{"compound": "HfO2", "space_group": "Pca21", "system": "Sr on Hf's site next to Sr on Hf's site, charge 0, spin 1, about C1 symmetry, nucleus: Hf with 7 O at 2.02 to 2.27 Å, 4.01 Å from the atom with the most spin", "method": "HSE", "remark": "the electron may be partly the host's own; the isotropic part lacks core polarization", "isotropic component of the ¹⁷⁷Hf hyperfine tensor [MHz]": 12.4, "¹⁷⁷Hf dipolar HFC A_dip (A∥ = A_iso + 2A_dip) [MHz]": 2.91}
{"compound": "O vacancy adjacent to the Si(001)/SiO2 interface in model 3", "system": "0.1 Å into the amorphous SiO2 from interface 1, total charge 0, reaction: Si-Si + H2O → Si-OH + H-Si", "method": "RPBE + transition-state theory with a kT/h prefactor", "remark": "one path at one site in one model; not checked against measurements", "log10 of the ZPE-corrected forward rate constant in s⁻¹ at 125 °C": -6.8, "log10 of the ZPE-corrected forward rate constant in s⁻¹ at 400 °C": 1.5, "log10 of the backward rate constant in s⁻¹, including ZPE correction, at 125 °C": -13.9, "log10 of the backward rate constant in s⁻¹, including ZPE correction, at 400 °C": -2.7}
{"compound": "Mn/Os(0001) (single adatom, B step, triangular microfacet)", "method": "GGA-PBEsol", "remark": "the same calculation in r2SCAN+rVV10 missed its lab check on metal adatoms", "E_ads at the step foot (vs. free atom, negative = bound) [eV]": -4.681}
{"compound": "the gas-phase protolysis MgCp2 + HCOOH → Mg(HCOO)Cp + CpH", "method": "ωB97M-V//ωB97X-D3(BJ)", "ΔH of reaction at 298 K [kJ mol⁻¹]": -64.3, "Gibbs free energy change for the reaction at 100 °C and 1 bar [kJ mol⁻¹]": -74.9, "Gibbs free energy change for the reaction at 200 °C and 1 bar [kJ mol⁻¹]": -77.7, "Gibbs free energy change for the reaction at 300 °C and 1 bar [kJ mol⁻¹]": -80.4, "Gibbs free energy change for the reaction at 400 °C and 1 bar [kJ mol⁻¹]": -83.1}
{"compound": "wurtzite gallium nitride", "space_group": "P6_3mc, #186", "system": "substitutional osmium impurity at the gallium site (OsGa), charge +3, spin 1, about C3v symmetry, nucleus: Ga with 4 N at 1.94 to 1.96 Å, 4.55 Å from the atom with the most spin, mean of 3 alike", "method": "PBEsol on HSE06 geometries", "remark": "the sign means little, as η is near 1", "nuclear quadrupole coupling constant (NQCC) of gallium-69 [MHz]": -5.81}
{"compound": "gaseous MoCl2(CO)", "system": "name: carbonyldichloromolybdenum", "method": "binary-encounter-Bethe (BEB) theory on G0W0 levels//ωB97X-D3(BJ)", "remark": "not checked against measurements; a ground state's spin is unsure", "electron-impact ionization rate constant (Maxwellian EEDF, Te = 2 eV) [m³/s]": 5e-16, "electron-impact ionization rate constant (Maxwellian EEDF, Te = 3 eV) [m³/s]": 3.9e-15, "electron-impact ionization rate constant (Maxwellian EEDF, Te = 5 eV) [m³/s]": 2.4e-14, "electron-impact ionization rate constant (Maxwellian EEDF, Te = 10 eV) [m³/s]": 1.1e-13}
{"compound": "a-InGaZnO (In:Ga:Zn = 3:2:1)", "system": "O atom (bonded to 2 In and 1 Ga; to 2 In and 2 Ga without the defect; 3.62 Å from the defect) at interstitial H (charge -1; as a hydroxyl; nearest metals Ga at 2.3 Å, In at 2.3 Å, In at 2.6 Å, In at 2.9 Å and Ga at 2.9 Å)", "method": "HSE06 on r²SCAN geometries", "remark": "such values missed their lab check; a learned potential made the glass; it may ionize in a larger cell; metals trap two of the electrons, and in HSE06 such forms are almost never as stable as charge +1", "¹⁷O quadrupole coupling constant (C_Q) [MHz]": 2.69}
{"compound": "bare Rh(111)", "system": "ordered monolayer of the phosphonic acid C10H6F17O3P (R-PO(OH)2 → RPO3H* + ½ H2, R = 1H,1H,2H,2H-perfluorodecyl), 2.68 molecules per nm², 1 per cell", "method": "r²SCAN+rVV10 on rev-vdW-DF2 geometries", "remark": "this kind of calculation missed its lab check; such changes were mostly too negative", "coating-induced work function change [eV]": -0.03}
{"compound": "monoclinic ZrO2", "space_group": "P21/c", "system": "Al on Zr's site next to Hf on Zr's site, charge 0, spin 1/2, about C1 symmetry, nucleus: O with 3 Zr at 2.03 to 2.18 Å, 2.97 Å from the atom with the most spin", "method": "r²SCAN on HSE06 geometries", "remark": "a lower, rearranged state exists; in a test radical the isotropic part was over 25% off the all-electron value", "¹⁷O isotropic hyperfine coupling constant [MHz]": -4.67, "¹⁷O anisotropic hfi parameter (A∥ − a)/2 [MHz]": -4.70}
{"compound": "gaseous SbOCl3", "system": "name: trichlorooxoantimony", "method": "binary-encounter-Bethe (BEB) theory on Hartree-Fock orbitals with an ωB97M-V threshold", "remark": "this method missed its lab check", "maximum total ionisation cross section by electron impact [Å²]": 13.4}
{"compound": "sapphire (alumina)", "system": "silicon–calcium defect pair (SiAl–CaAl), charge +1, spin 1/2, about C1 symmetry, nucleus: Ca with 6 O at 2.06 to 2.36 Å, part of the defect, 4.07 Å from the atom with the most spin", "method": "PBEsol on HSE06 geometries", "remark": "the isotropic part lacks core polarization", "isotropic ⁴³Ca hyperfine coupling a [MHz]": -5.47, "anisotropic ⁴³Ca hyperfine constant b (A∥ = a + 2b) [MHz]": -4.07}
{"compound": "zincblende gallium arsenide", "space_group": "F-43m, #216", "system": "beryllium–arsenic defect pair (BeGa–AsGa), charge -1, atom: Be with 4 As at 2.29 Å, part of the defect", "method": "r²SCAN ΔSCF", "remark": "such values missed their lab check, which had only other elements; one k-point can split like atoms by about 0.3 eV; functionals differ on Be's initial-state shifts", "initial-state contribution to the Be 1s core-level shift relative to substitutional Be on the Ga site in charge state -1 [eV]": 0.04}
{"compound": "silicon-I", "system": "fluorine–platinum defect pair (F_i–Pt_Si), overall spin moment 0 μB when the defect charge is +1, 1 μB when it is 0, metastable arrangement when it is +1", "method": "r²SCAN", "remark": "such barriers missed their lab check, and real ones can be far lower", "Eb (Marcus), electron capture, q = +1 [eV]": 0.21, "hole capture barrier from Marcus theory (initial charge state 0) [eV]": 0.23}
{"compound": "bare, unpassivated NiSi(010) (space group No. 62, Pnma setting, b shortest)", "system": "surface Ni atom (bonded to 4 Si, and to O of the adsorbate; 0.1 Å above the adsorbate-free surface's top heavy atom) beside intact adsorbed Si(OEt)4, areal coverage of 0.44 per square nanometer", "method": "r²SCAN+rVV10", "remark": "the thin slab distorts; the surface is metastable, as it has a lower form", "distance from Ni to its nearest bonded Si neighbour [Å]": 2.23, "Ni-Si bond length (max) [Å]": 2.35, "distance from surface Ni to the bonded O atom of the adsorbate [Å]": 2.21}
{"compound": "CuAu-I ordered InGaAs2", "space_group": "P-4m2", "system": "Si on In's site next to a vacancy of Ga, In and Ga in alternate (001) planes (the real alloy is mostly random), charge -2, C1 symmetry", "method": "r²SCAN", "mean Si–As distance over 4 neighbors of the defect Si atom in a 64-site cell with one k-point [Å]": 2.415, "total spin magnetic moment [μB]": 0}
{"compound": "h-BN-like GaN with 8.33% In substitution on the cation sublattice, layers constrained to be planar", "system": "on a wurtzite-phase (0001) template at -1% epitaxial strain, single quasirandom Ga44In4N48 supercell", "method": "r²SCAN+rVV10", "average Bader charge of Ga [e]": 1.69, "average Bader charge of In [e]": 1.66, "average Bader charge of N [e]": -1.68}